Calculated properties

reaction Mo(CH2CHCH2)Cp(CO)2* + H* → MoCp(CO)2* + CH3CHCH2* on Mo(111)
functional: rev-vdW-DF2
remark: the saddle is only one stage's, and another may be higher; the barrier may be far too high, as the path may not begin at the reactant's lowest pose; DFT didn't follow the whole path
molybdenum-carbon distance in the activated complex (bond being broken): 3.17 Å
TS C···H distance (bond formation): 1.13 Å
rigid-slab imaginary frequency at the first-order saddle point, given as a positive number: 230 cm⁻¹
net Bader charge of the adsorbate at the transition state: -2.46 e
ΔZPE‡ (forward): 0.15 eV

hexagonal cobalt in P63/mmc, freestanding 1.19-nm-thick (0001)-oriented thin film, thickness: 6 atomic layers, top-side adsorbate: ordered O at 9.6 atoms/nm², temperature: 300 K, transport direction: [1-100]
functional: PBEsol
remark: not checked against measurements
width-normalised ballistic conductance for a chemical potential shift of -0.2 eV: 14.0 G₀/nm
width-normalised ballistic conductance for a chemical potential shift of -0.1 eV: 14.6 G₀/nm
width-normalised ballistic conductance for a chemical potential shift of +0.1 eV: 15.9 G₀/nm
width-normalised ballistic conductance for a chemical potential shift of +0.2 eV: 16.1 G₀/nm

OH-terminated α-cristobalite SiO2(101) with 4.9 single Si-OH groups per nm², band of the rock of CH2 bonded to C and N (mixed with the skeletal bend at CH2 bonded to two C; the 4th highest in wavenumber of 4 such; one mode per cell) at the reacting site after the step O-H* + SiMe3(NC4H8) → O-SiMe2(NC4H8)* + CH4, 1.6 nm² supercell
functional: PBEsol
remark: not checked against measurements; the product may have lower forms; rough, from few k-points
total in-plane IR intensity per cell (both components added): 7.4 km/mol

α-alumina in R-3c, silver at the aluminum position, charge +1, spin 1/2, about C1 symmetry, nucleus: O with 3 Al at 1.86 to 1.99 Å and 1 Ag at 1.96 Å, 1.96 Å from the atom with the most spin
functional: HSE06
¹⁷O HFC principal value Aii (lowest in magnitude): -4.94 MHz
¹⁷O A-tensor eigenvalue of intermediate magnitude: -5.03 MHz
largest-magnitude principal value of the ¹⁷O hyperfine tensor: -19.4 MHz
core spin-polarisation contribution to A_iso(¹⁷O): 3.37 MHz

gaseous Bi(NH2)3, name: triamidobismuth
functional: G0W0@ωB97X-D3(BJ)//ωB97X-D3(BJ)
vertical ionization energy from occupied level 1 (counted from the HOMO, degenerate levels as one): 8.5 eV

gallium nitride, defect pair of germanium at the gallium position and lithium at the gallium position, charge +1, spin 1, about C1 symmetry, nucleus: Ge with 4 N at 1.83 to 1.90 Å, part of the defect, 3.87 Å from the atom with the most spin
functional: PBEsol on HSE06 geometries
remark: the isotropic part lacks core polarization
⁷³Ge Fermi contact hyperfine interaction: 0.56 MHz
⁷³Ge axial hyperfine parameter b (defined by A∥ = a + 2b): -0.04 MHz

amorphous In-Ga-Zn oxide (In:Ga:Zn = 2:3:1), In atom (with a share of the trapped electrons; neighbours O at 2.18, 2.25, 2.25, 2.37 and 2.42 Å; nearest metal Ga at 2.65 Å; 5.7 Å from the defect) at interstitial H (charge -1; as a hydroxyl; nearest metals Ga at 2.3 Å, Ga at 2.4 Å, In at 2.7 Å, In at 2.8 Å and In at 3.0 Å)
functional: HSE06 ΔSCF on r2SCAN geometries
remark: not checked against measurements; a learned potential made the glass; metals trap two of the electrons, and in HSE06 such forms are almost never as stable as charge +1; includes a lasting rearrangement of the glass; without the cell's charged background, about 0.2 eV higher per unit of positive charge
In 3d core-level shift (CLS) from the mean In binding energy in the pristine film: -0.07 eV

ferroelectric Pca2_1 Hf0.5Zr0.5O2(001) film sandwiched between N-terminated TiN(111) electrodes under short-circuit conditions, 8 cation planes thick, ordered alloy, rock-salt TiN strained to fit the film, abrupt single-domain model, polarization counted from cubic fluorite, with 1/2 O added and 1/2 H added for each outermost cation at its top interface, polarized away from the top interface
functional: TASK on r2SCAN+rVV10 geometries
remark: not checked against measurements; an electrode reconstructed
internal electric field along the film normal (positive along the polarization): 6.6 MV/cm

NH2/NH-terminated β-Si3N4(0001) (6.0 NH2 nm⁻², 6.0 NH nm⁻²), band of the Si-N stretch of NH2 bonded to Hf and Si (the higher in wavenumber of 2 such; 3 modes per cell) at the reacting site after the step N-H* + HfBr4 → N-HfBr3* + HBr, 1.5 nm² supercell
functional: rev-vdW-DF2
remark: such values missed their lab check in r2SCAN+rVV10; the product may have lower forms
intensity-weighted band centre (harmonic): 790 cm⁻¹

first intermediate of hydrolysis of the Si-N bond of the SiCN cluster model SiF3-NHSi(CH3)3 in water, 3 further explicit waters, in pure water, associative path; at this point: adduct
functional: B3LYP-D4/C-PCM
distance between the central Si and the leaving N: 1.712 Å
new Si–O bond length: 1.891 Å
angle of the new bond relative to the bond to the leaving group: 92 degrees

otherwise H-covered Ge(001)-2×1, reaction CH3* + H* → CH4(g) (recombinative desorption) at neighbouring atoms of two dimers in one row (Ge-CH3 and Ge-H), 2.56 nm² cell
functional: r2SCAN+rVV10
transition-state interatomic distance of the C–H bond made in the reaction: 1.43 Å
TS bond length of the Ge–C bond that is cleaved: 2.24 Å
TS bond length of the Ge–H bond that is cleaved: 1.91 Å
lower bound on the imaginary frequency of the transition state: 1293 cm⁻¹

reaction Ru(C2H5)(Cp)* → Ru(Cp)* + C2H5* on Ru(10-11)
functional: harmonic transition-state theory on rev-vdW-DF2
remark: this method missed its lab check on barriers; the barrier may be too low, as DFT didn't follow the whole path; the barrier may be far too high, as the path may not begin at the reactant's lowest pose
log₁₀(k_−1/s⁻¹), reverse step, per site with θ = 1 for each reacting adsorbate, T = 300 °C: 3.9

the reaction NH2NH* → NH2N* + H* on Rh(100)
functional: rev-vdW-DF2
remark: not checked against measurements
energy of reaction with all species adsorbed separately: 0.00 eV

HZO in Pc, defect pair of lanthanum at the hafnium position and tantalum at the hafnium position, ordered alloy, ground-state structure in each charge state
functional: DD-r2SCAN
remark: the spin is unsure; its two charges lie on unlike sites or axes; not checked against measurements
(1−/2−) level relative to the valence band maximum: 5.65 eV
d(ET − EV)/dp, -1/-2 level: 4 meV/GPa
pressure coefficient of EC − ε(-1/-2): 10 meV/GPa

GeS2 glass, reaction Ge-S + HCl → Ge-Cl + H-S of one molecule with one Ge-S bond, one scissile bond of 2.15 Å selected for a low-lying transition state, with 3 S around the target Ge and 2 Ge around the leaving S, whose other bond is at 105° to it
functional: r2SCAN+rVV10
remark: this method missed its lab check on reaction energies; a learned potential made the glass; other bonds change too; the molecule splits at another bond first; includes a settling of the glass itself
change in Gibbs free energy on reaction at 1 bar per gaseous species and 25 °C: -0.77 eV
change in Gibbs free energy on reaction at 1 bar per gaseous species and 400 °C: -0.24 eV
change in Gibbs free energy on reaction at 1 bar per gaseous species and 900 °C: 0.42 eV

AlN(10-10) surface terminated by one OH per top-layer Al and one H per top-layer N, reaction O-H* + InMe3 → O-InMe2* + CH4 (first ligand exchange), surface cell area 0.93 nm²
functional: ωB97M-V//r2SCAN+rVV10
remark: r2SCAN+rVV10 missed its lab check on barriers
activation energy with respect to the adsorbed reactant: 0.74 eV
ΔETS with reactants at infinite separation as reference: -0.24 eV
ΔE‡_rev (adsorbed products): 1.70 eV
energetic span δE, max(Ej − Ei) with state j after state i, desorption included: 0.74 eV

clean Cu2O(111) surface, recoil ejection of Cu from the surface, PKA: Cu with 1 Cu–O bond to the surface, depth from topmost atom: 1.23 Å, direction: outward normal, cell: 1.24 nm², temperature: 0 K
functional: r2SCAN
remark: not checked against measurements
ΔE for removal of neutral Cu to infinity (all atoms frozen): 3.72 eV

formation of P(O)(OH)2(OHfF3) and Hf(OH)3(NH2) from H3PO4 and Hf(OH)3(NHHfF3) in aqueous solution, non-ionized species at 1 mol·L⁻¹ in pure water, solvent not modeled explicitly
functional: PBE0-D3(BJ)/SMD//B3LYP-D4
remark: checked against only a few measurements
free-energy change ΔG from reactants to products at 25 °C: -63.0 kJ mol⁻¹

fluorinated ZnO(10-10) in the wurtzite structure, 11.9×10¹⁴ F/cm², ligand transfer F* + CH3COCl → Cl* + CH3COF, which hands Cl to a top Zn atom (originally bonded to 4 F and 1 O), surface unit cell of 1.34 nm²
functional: ωB97M-V//r2SCAN+rVV10
remark: not checked against measurements; the surface is metastable, as it has a lower form
energy of the lowest-energy bound state located relative to the separated reactants: -1.50 eV
ΔE (most strongly bound state found → separated products): 0.74 eV

hexagonal tungsten carbide in P-6m2, freestanding NW (wire axis ∥ [0001], D = 1.59 nm), W27C27 per period, 54 atoms in total
functional: r2SCAN
remark: magnetic here, unlike the bulk, perhaps spuriously; functionals differ widely on its moments
density of states at the Fermi level: 0.297 states/(eV atom)

interstitial H near the interface of SiO2 on relaxed Si0.5Ge0.5(001), 8.6 Å into the Si0.5Ge0.5 from interface 1, bonded to 2 Si at charge +1, bonded to 1 Si at charge -1
functional: HSE06
remark: one site in one model; a metastable level; this method missed its lab check
Et − Ev (+1/0), Si0.5Ge0.5: 0.65 eV
trap depth below the Si0.5Ge0.5 conduction band edge, +1/0 transition: 0.28 eV
ε(+1/0) − E_VBM, a-SiO2: 4.94 eV
trap depth below the conduction band of amorphous SiO2, +1/0 transition: 2.54 eV
Et − Ev (0/-1), Si0.5Ge0.5: 0.09 eV
trap depth below the Si0.5Ge0.5 conduction band edge, 0/-1 transition: 0.84 eV

the reaction cyclo[CCH(O)CH2CH2CCHCH2CH2]* + O* → cyclo[CCCH2CH2CCH(O)CH2CH2]* + OH* on Ir(100)
functional: r2SCAN+rVV10//rev-vdW-DF2
remark: not checked against measurements
energy of reaction with all species adsorbed separately: -0.66 eV

O interstitial defect in the vicinity of the orthorhombic HfO2(100)/a-SiO2 interface, located 0.5 Å from interface 1 within a-SiO2, at q = +1 bonded to 1 Hf + 1 O, at q = -2 bonded to 1 Hf + 1 Si
functional: TASK
remark: one site in one model; shallow levels aren't counted
lowest-formation-energy charge state at the VBM of orthorhombic HfO2: 1 e
favored charge state at EF = EC of orthorhombic HfO2: -2 e

cubic tantalum carbide in Fm-3m, vacancy-mediated palladium diffusion, C-site substitutional–vacancy pair, vacancy also on the C site
functional: optB86b-vdW on r2SCAN geometries
remark: the same calculation in r2SCAN missed its lab check
diffusion activation energy at constant vacancy concentration: 3.15 eV

Nd-substituted Pbca ZrO2 (antipolar orthorhombic), Nd/(all cations) = 6.25%, compensating O vacancy site fraction = 1.56%, epitaxially strained to the (111) plane of the polar phase at +2% biaxial strain, in its own lowest-energy orientation, single Zr30Nd2O63 SQS
functional: r2SCAN+rVV10
remark: not checked against measurements
shortest cell edge in the pseudocubic setting: 5.107 Å
intermediate pseudocubic lattice constant: 5.155 Å
longest edge of the pseudocubic cell: 5.320 Å

hydroxylated monoclinic HfO2 (001) facet with 7.6 μ-OH groups per nm², F atom (bonded to N; one of 3 alike) of intact adsorbed NF3, 0.95 nm⁻² coverage
functional: PBEsol ΔSCF on r2SCAN+rVV10 geometries
remark: its lab check passed, but had no case like this; at best metastable, as a reacted form is lower; less sure, as electrons probably drifted into a level that the hole pulls down
F 1s core-level binding energy (CLBE, from the surface's pre-adsorption vacuum level, aligned to one measured peak): 693.51 eV

amorphous oxide of In and Ga in the atomic ratio 1:5, Ga atom (bonded to 5 O; 2.77 Å from the defect) at interstitial H (charge +1; as a hydroxyl; nearest metals Ga at 2.5 Å, Ga at 2.6 Å, In at 2.8 Å, Ga at 2.8 Å and In at 2.9 Å)
functional: HSE06 on r2SCAN geometries
remark: such values missed their lab check; a learned potential made the glass
⁷¹Ga quadrupole coupling constant (C_Q): 14.4 MHz

Si-doped 180° (010) domain wall (Si on the Hf site) in the polar orthorhombic Pca2_1 phase of HfO2, tetragonal pattern kept, polar layers in register, +1% biaxial strain transverse to the polar axis, charge 0, defect at (0, 0, 0) (non-polar parent cell), 1 defect per 53 Å² of wall
functional: LDA on r2SCAN+rVV10 geometries
remark: not checked against measurements; the wall slides freely from some places; the wall is held partway through a step, so it depends on the defects' spacing
binding energy of the defect to the domain wall, positive for attraction: 0.818 eV

dimerized Si(100) (2×1) with a monolayer of F, one on each dimer atom, Ta atom (bonded to 5 N, and to F of the surface) of intact adsorbed Ta(NMe2)5, 0.85 nm⁻² coverage
functional: r2SCAN ΔSCF on r2SCAN+rVV10 geometries
remark: its lab check passed, but had no case like this; its calibration, in a metal, may not carry over; at best metastable, as a reacted form is lower; less sure for a transition metal in a compound
Ta 4f7/2 core-level binding energy (CLBE, from the surface's pre-adsorption vacuum level, aligned to one measured peak): 30.83 eV

amorphous oxide of In and Zn in the atomic ratio 5:1, In atom (bonded to 5 O; 3.70 Å from the defect) at an O vacancy (charge +2; the missing O was bonded to 3 In; nearest metals In at 1.9 Å, In at 2.0 Å, In at 2.2 Å, In at 3.7 Å and In at 3.9 Å)
functional: r2SCAN
remark: such values missed their lab check, which had only other elements; a learned potential made the glass
QCC C_Q for In-115: -162 MHz
ηQ: 0.22

InGaZnO4 in the amorphous phase, In atom (with a share of the trapped electrons; neighbours O at 2.06, 2.20 and 2.30 Å; nearest metal Zn at 2.64 Å; 3.51 Å from the defect) at interstitial H (charge -1; as a hydroxyl; nearest metals Ga at 2.6 Å, Ga at 2.7 Å, In at 2.9 Å, Ga at 3.0 Å and Ga at 3.4 Å)
functional: r2SCAN ΔSCF
remark: not checked against measurements; a learned potential made the glass; metals trap two of the electrons, and in HSE06 such forms are almost never as stable as charge +1; includes a lasting rearrangement of the glass; without the cell's charged background, about 0.2 eV higher per unit of positive charge
In 3d core-level shift (CLS) from the mean In binding energy in the pristine film: -0.18 eV

Si44O66 model of amorphous SiOₓ with x = 1.5, one Ar atom
functional: r2SCAN+rVV10
remark: not checked against measurements; the glass is a bond-switching model
insertion energy at the most favorable site (from the gas phase, negative when bound, median across 5 cells): -0.26 eV
energy of solution from the free gas into the most stable site, zero-point energy included (negative if bound, median of 5 simulation cells): -0.25 eV